Simulation summary

Calculations on SC16 GaAs (Pa-3) (+2.4% biaxial strain in the (001) plane, other dimensions held) with r2SCANh yield a strain energy of 12.12 meV/atom and a mean biaxial stress (tension positive) of 3.711 GPa.
With PET-OMat-S (machine-learned potential), we obtain for IrAg2CuAl4 (P3m1) (+0.5% biaxial strain in the (0001) plane) a strain energy of 0.567 meV/atom and a mean biaxial stress (tension positive) of 1.123 GPa.
With MACE-MPA-0 (machine-learned potential), we obtain for Ta₂MnPd₉ (I4/mmm, No. 139) (+2.4% uniaxial strain along [100]) (remark: not the ground state) a strain energy of 6.231 meV/atom and a uniaxial normal stress (compression negative) of 5.085 GPa.
Calculations on FeCo₂PtN (P4/mmm, No. 123) (+1% biaxial strain in the (001) plane) with SevenNet-0 (machine-learned potential) yield a strain energy of 2.219 meV/atom and a mean biaxial stress (tension positive) of 3.220 GPa.
Calculations on AuCu5 (Pmmn) (-1.5% uniaxial strain along [001]) with PET-OMat-S (machine-learned potential) yield a strain energy of 1.031 meV/atom and a uniaxial normal stress (compression negative) of -1.773 GPa.
Calculations on ordered Sn₀.₅Si₀.₅O₂ (P312, No. 149) (+1.5% biaxial strain in the (0001) plane) with rigid-ion Morse (force field) yield a strain energy of 3.587 meV/atom and a mean biaxial stress (tension positive) of 1.840 GPa.
Calculations on TiTa₂Ge₆ (C222, No. 21) (+2.4% uniaxial strain along [001]) with r2SCAN meta-GGA (remark: doubtful) yield a strain energy of 9.370 meV/atom.
Calculations on Cs6TeSO8F2 (F-43m) (+1.5% biaxial strain in the (111) plane) with PET-OMAD-S (machine-learned potential) yield a strain energy of 0.985 meV/atom and a mean biaxial stress (tension positive) of 0.475 GPa.
Calculations on Ti₆NbAl₅ (Cmmm, No. 65) (+2.4% biaxial strain in the (010) plane) with PET-OMAD-S (machine-learned potential) yield a strain energy of 12.30 meV/atom and a mean biaxial stress (tension positive) of 4.875 GPa.
With MACE-MPA-0 (machine-learned potential), we obtain for MgCu₅S₅Se (P3m1, No. 156) (+1.5% biaxial strain in the (0001) plane, other dimensions held) a strain energy of 4.124 meV/atom and a mean biaxial stress (tension positive) of 2.222 GPa.
With DFT (PBEsol), we obtain for ScBiO₃ (Cc, No. 9) (+1.5% uniaxial strain along [001], other dimensions held) a strain energy of 1.780 meV/atom and a uniaxial normal stress (compression negative) of 3.206 GPa.
With DFT (PBEsol), we obtain for W₃Pd₂ (I4/mmm, No. 139) (+3% biaxial strain in the (110) plane) (remark: doubtful) a strain energy of 9.885 meV/atom.
Calculations on Nb₂PtPd₃ (Pmm2, No. 25) (+1.5% biaxial strain in the (100) plane, other dimensions held) with PET-OMAD-S (machine-learned potential) yield a strain energy of 9.911 meV/atom and a mean biaxial stress (tension positive) of 6.674 GPa.
With r2SCAN+D3(BJ), we obtain for beta-InSe (P63/mmc) (+2.4% shear strain between [1-100] and [11-20]) a strain energy of 1.250 meV/atom and a shearing stress of 0.564 GPa.
With PET-OMat-S (machine-learned potential), we obtain for TaMnNi5Rh (Pmmm) (+0.8% uniaxial strain along [010]) a strain energy of 0.627 meV/atom and a uniaxial normal stress (compression negative) of 1.996 GPa.
With SevenNet-0 (machine-learned potential), we obtain for BaScB₂O₆ (R3̄, No. 148) (+2% uniaxial strain along [1-100]) a strain energy of 1.540 meV/atom and a uniaxial normal stress (compression negative) of 1.851 GPa.